Simulation summary

formula	space group	system	functional	remark	result
Pb2Cd2S3Te	Cm	(010) surface, d_slab = 8.2 Å	DFT-PBEsol	-	electron affinity (EA) 3.5 eV
V3SiC	Cmcm	-	DFT-PBEsol	-	D(E) averaged from about 0.4 eV below to about 0.4 eV above EF 0.623 states/eV per atom
NbPt2	I4/mmm	(110) surface, 4.8 Å film	HISS	-	D(E) averaged from about 0.2 eV below to about 0.2 eV above EF 0.512 states/eV per atom
Ca2GaAl	Cmcm	In-on-Ga substitution, 1 out of 8	MACE-MPA-0 (machine-learned potential)	-	substitution energy 0.3 eV
YAsO	Cm	F substituting for O, 1 in 10	DFT-r2SCAN	doubtful	D(E) averaged from about 0.4 eV below to about 0.4 eV above EF 0.132 states/eV per atom
In2TiF6	C2/m	Cl-on-F substitution (site 1 of 2), 1 out of 18	DFT-r2SCAN	doubtful: it includes the strain energy of another functional's geometry	substitution energy 2.4 eV
CoPtNi2	I-4m2	-	MACE-MPA-0 (machine-learned potential)	-	min. optical phonon freq. at Γ (imag. as negative) 149.0 cm^-1
MgVI4	R-3m	Sr substituting for Mg, 1 in 4	r2SCAN+D3(BJ)-ATM	-	substitution energy -1.6 eV
Y2Pt6Al	-	slab model of the (001) surface, thickness ≈ 12 Å, indices referred to the ordered cell, Cu substituted for the outermost Pt	DFT-r2SCAN	-	electron work function 4.2 eV
AlSeAt	C2/m	neutral At vacancy, 36 atoms per supercell, pure elements as reference	r2SCAN+D3(BJ)	doubtful: it includes the strain energy of another functional's geometry	energy of formation 2.4 eV
Ti3Fe2Ga	P4/mmm	-	DFT-r2SCAN	-	cell volume per atom 14 Å3/atom
In2Al5AsSb6	Imm2	neutral As-on-In antisite (next to 2 As and 2 Sb), 28-atom cell, from the pure elements	DFT-HSE06	-	energy of formation 1.8 eV
CoPdPt3Ni4	Fmm2	-	PET-OMat-S (machine-learned potential)	-	speed of sound (shear waves, polycrystal) 2.328 km s⁻¹; elastic-constant Debye temperature TD 329.4 K
Sn2PtSe6	P-31m	neutral F in an interstitial position, 27 atoms per supercell, pure elements as reference	DFT-HSE06	doubtful: it includes the strain energy of another functional's geometry	energy of formation -0.5 eV
Sr2Pd3CuSb4	P-4m2	Sn-on-Sb substitution (site 3 of 3), 1 out of 16	BEEF-vdW	doubtful: it includes the strain energy of another functional's geometry	substitution energy 0.4 eV
Rh3Ga2Al2	R-3m	Sn-on-Al substitution, 1 out of 8	DFT-r2SCAN	-	cell parameter a 4.218 angstrom; unit-cell parameter c 20.38 angstrom; average bond length at the dopant site (7 nearest neighbors) 2.641 angstrom; relative change in mean atomic volume 1.804 %
Sc2BiSe	R3m	(11-20) surface, 7.8 Å film	DFT-r2SCAN	-	mean NN distance 2.702 angstrom; z_max − z_min of the slab's atomic positions 6.762 angstrom; separation of the closest pair of atoms 2.584 angstrom
Al4PAs2Sb	I-42m	(100) surface, d_slab = 8.6 Å	DFT-HSE06	-	theoretical band gap 0.5 eV
CoNi2Zn	R-3m	(10-10) surface, d_slab = 4.3 Å	DFT-HSE06	-	D(E) averaged from about 0.2 eV below to about 0.2 eV above EF 0.288 states/eV per atom; degree of spin polarisation around EF -8.55 %; largest on-site spin moment 2.259 μ_B
Sc3NiGa3Ge2	P31m	Pb-on-Ge substitution, 1 out of 6	r2SCAN-L	doubtful: it includes the strain energy of another functional's geometry	substitution energy 1.6 eV
Zr4AlC2Sb	P-6m2	-	r2SCAN+SOC	-	D(E) averaged from about 0.2 eV below to about 0.2 eV above EF 0.360 states/eV per atom
CdO	Pm-3n	neutral O vacancy, supercell size: 24 atoms, chemical potential limit: Cd-rich	DFT-r2SCAN	-	energy of formation 0.6 eV
Ca4Ir4SO13	P1	middle pair	DFT-r2SCAN	-	minimum S–S separation 2.093 angstrom
Au2Ag	Fddd	-	HISS	-	D(E) averaged from about 0.4 eV below to about 0.4 eV above EF 0.238 states/eV per atom
K4Ag2Au2SeS3	Imm2	-	DFT-HSE06	-	enthalpy of formation -0.7 eV atom⁻¹
HfSi6C7	Imm2	-	DFT-r2SCAN	-	hole eff. mass (directional harmonic avg.) 0.674 m0
Cd3SnSe4	I-42m	Al-on-Sn substitution, 1 out of 4	DFT-r2SCAN	-	cell parameter a 6.242 angstrom; unit-cell parameter c 12.45 angstrom; average bond length at the dopant site (4 nearest neighbors) 2.468 angstrom; relative change in mean atomic volume -2.314 %
Nb2Mo2CN3	P2/m	-	DFT-PBEsol	-	elastic-constant Debye temperature TD 743.2 K
beta-Nb2C	P-31m	Zr-on-Nb substitution, 1 out of 18	DFT-PBEsol	-	substitution energy 0.1 eV
Hf2FeNi6	C2/m	-	DFT-r2SCAN	-	magnetic moment 0.4 Bohr magnetons per atom
Co5Al	P-62m	-	SevenNet-0 (machine-learned potential)	-	enthalpy of formation -0.2 eV atom⁻¹
Ti7MoC4	R3m	neutral C vacancy (next to 6 Ti), 24 atoms per supercell, pure elements as reference	DFT-HSE06	doubtful: it includes the strain energy of another functional's geometry	energy of formation 3.2 eV